Computed values

Compound  Space group  System  Theory  Result
orthorhombic Rh3 Y4 Zn1 (001) surface  Pmmm  YRh-terminated, with YRh and YRh beneath and, on the other side, YZn-terminated, with YRh beneath  r2SCAN  surface energy γ̄ (mean of top and bottom surfaces) 1.28 J/m2; mean tensile surface stress averaged over in-plane directions 1.3 N/m
SmCu4Ag  F-43m  (111) surface, ending in 3 Cu over Ag and, on the other side, ending in Sm over Cu  r2SCAN  surface energy γ̄ (mean of top and bottom surfaces) 1.43 J/m2; mean tensile surface stress averaged over in-plane directions 1.6 N/m
cubic Li23 Sr6 (110) surface  Fm3̄m  Li₁₁Sr₂-terminated, with 2 Li beneath and, on the other side, terminated by 2 Li, with 2 Sr beneath  r2SCAN  surface energy γ̄ (mean of top and bottom surfaces) 0.46 J/m2; mean tensile surface stress averaged over in-plane directions 0.1 N/m
rhombohedral Mg17 Y2 (011̄2) surface  R3̄m  terminated by Mg (out of 3 Mg), with 3 Mg and 3 Mg beneath and, on the other side, terminated by 2 Mg (out of 3 Mg), with 3 Mg and 3 Mg beneath  r2SCAN  surface energy γ̄ (mean of top and bottom surfaces) 0.88 J/m2; mean tensile surface stress averaged over in-plane directions 0.5 N/m
hexagonal Hg1 Sn1 Yb1 (0001) surface  P6₃mc  Yb-terminated, with Hg beneath and, on the other side, Sn-terminated, with Hg beneath  r2SCAN  surface energy γ̄ (mean of top and bottom surfaces) 0.94 J/m2; mean tensile surface stress averaged over in-plane directions 0.3 N/m
rhombohedral La2 Ni7 (011̄2) surface  R3̄m  Ni-terminated, with 2 Ni beneath and, on the other side, LaNi₂-terminated, with 2 Ni beneath  r2SCAN  surface energy γ̄ (mean of top and bottom surfaces) 1.62 J/m2; mean tensile surface stress averaged over in-plane directions 2.1 N/m
tetragonal Ga1 V7 (001) surface  I4/mmm  VGa-terminated, with 2 V beneath and, on the other side, terminated by 2 V, with 2 V and 2 V beneath  r2SCAN  surface energy γ̄ (mean of top and bottom surfaces) 2.00 J/m2; mean tensile surface stress averaged over in-plane directions 1.7 N/m
hexagonal Rh1 Sn1 Zr1 (112̄1) surface  P6̄2m  terminated by half a layer of Rh, with 2 Rh beneath and, on the other side, terminated by half a layer of Rh, with Sn beneath  r2SCAN  surface energy γ̄ (mean of top and bottom surfaces) 1.44 J/m2; mean tensile surface stress averaged over in-plane directions 1.8 N/m
hexagonal P4 Ru6 Sc1 (101̄0) surface  P6̄m2  terminated by 2 P, with Ru beneath and, on the other side, Ru-terminated, with 2 Ru beneath  r2SCAN  surface energy γ̄ (mean of top and bottom surfaces) 2.41 J/m2; mean tensile surface stress averaged over in-plane directions 1.5 N/m
hexagonal Mn1 Te2 Zr6 (112̄0) surface  P6̄2m  Zr-terminated, with 2 Zr beneath and, on the other side, Zr-terminated, with 2 Zr and MnTe₂ beneath  r2SCAN  surface energy γ̄ (mean of top and bottom surfaces) 1.32 J/m2; mean tensile surface stress averaged over in-plane directions 0.8 N/m
rhombohedral Ba3 Lu4 O9 (011̄2) surface  R32  BaO-terminated, with O beneath and, on the other side, O-terminated, with Ba beneath  r2SCAN  surface energy γ̄ (mean of top and bottom surfaces) 0.93 J/m2; onset of empty surface states below the bulk CB edge 0.46 eV; mean tensile surface stress averaged over in-plane directions 0.6 N/m
Ba4Ru3O10  Cmce  (021) surface, ending in Ru over Ba and, on the other side, ending in Ba over BaO  r2SCAN  surface energy γ̄ (mean of top and bottom surfaces) 0.93 J/m2; mean tensile surface stress averaged over in-plane directions 0.7 N/m
tetragonal Al8 Cr4 Dy1 (100) surface  I4/mmm  Al-terminated, with Al and 4 Cr beneath and, on the other side, DyAl₄-terminated, with Al beneath  r2SCAN  surface energy γ̄ (mean of top and bottom surfaces) 1.50 J/m2; mean tensile surface stress averaged over in-plane directions 0.9 N/m
tetragonal Mg2 Mo1 N4 Zn1 (101) surface  I4̄2m  terminated by half a layer of Zn, with N beneath  r2SCAN  surface energy γ̄ (mean of top and bottom surfaces) 1.53 J/m2; mean tensile surface stress averaged over in-plane directions -1.6 N/m
CaPt2Al2  I4/mmm  (001) surface, ending in Ca over Pt and, on the other side, ending in Pt over 2 Al  r2SCAN  surface energy γ̄ (mean of top and bottom surfaces) 1.28 J/m2; mean tensile surface stress averaged over in-plane directions 0.4 N/m
hexagonal C1 In1 Ti2 (0001) surface  P6₃/mmc  In-terminated, with Ti beneath and, on the other side, Ti-terminated, with C beneath  r2SCAN  surface energy γ̄ (mean of top and bottom surfaces) 1.89 J/m2; mean tensile surface stress averaged over in-plane directions 2.0 N/m
Mg2Ir2Ge  Immm  (011) surface, ending in Ge over Ir and, on the other side, ending in Ir over Mg  r2SCAN  surface energy γ̄ (mean of top and bottom surfaces) 1.70 J/m2; mean tensile surface stress averaged over in-plane directions 0.9 N/m
tetragonal Ba2 Cl2 Cu3 O4 (101) surface  I4/mmm  Cu-terminated, with Ba beneath and, on the other side, Ba-terminated, with O₂Cl beneath  r2SCAN  surface energy γ̄ (mean of top and bottom surfaces) 0.88 J/m2; mean tensile surface stress averaged over in-plane directions -0.2 N/m
Co(C4H6N8)(N3)2  P-1  (001) surface, ending in N over N, N and Co and, on the other side, ending in N over H  r2SCAN+rVV10  surface energy γ̄ (mean of top and bottom surfaces) 0.35 J/m2; mean tensile surface stress averaged over in-plane directions 0.0 N/m
rhombohedral Pt2 Rh1 Sc4 Zn1 (0001) surface  R3̄m  Zn-terminated, with Sc beneath and, on the other side, Sc-terminated, with Pt beneath  r2SCAN  surface energy γ̄ (mean of top and bottom surfaces) 1.40 J/m2; mean tensile surface stress averaged over in-plane directions 1.6 N/m
monoclinic ordered CuInSe₀.₅S₁.₅ (110) surface  C2  S-terminated, with In beneath and, on the other side, Cu-terminated, with S beneath  r2SCAN  surface energy γ̄ (mean of top and bottom surfaces) 0.52 J/m2; mean tensile surface stress averaged over in-plane directions -0.2 N/m
tetragonal Al6 La1 Rh1 (100) surface  P4/mmm  LaRhAl₂-terminated, with 4 Al beneath and, on the other side, terminated by 4 Al, with LaRhAl₂ beneath  r2SCAN  surface energy γ̄ (mean of top and bottom surfaces) 1.37 J/m2; mean tensile surface stress averaged over in-plane directions 1.5 N/m
orthorhombic P7 Pd9 Zr5 (102) surface  Amm2  PdP-terminated, with 2 P beneath and, on the other side, Pd₂P₄-terminated, with 2 Zr beneath  r2SCAN  surface energy γ̄ (mean of top and bottom surfaces) 1.28 J/m2; mean tensile surface stress averaged over in-plane directions 2.4 N/m
B82-Zr₂Al (101̄0) surface  P6₃/mmc  ZrAl-terminated, with ZrAl beneath and, on the other side, terminated by 2 Zr, with ZrAl beneath  r2SCAN  surface energy γ̄ (mean of top and bottom surfaces) 1.98 J/m2; mean tensile surface stress averaged over in-plane directions 1.0 N/m